Computed values

Compound	Space group	Case	Method	Computed bandgap energy [eV]
Br6 Cs2 Mn1(111) slab	Fm-3m	thickness t = 12.2 Å	HSE06	1.39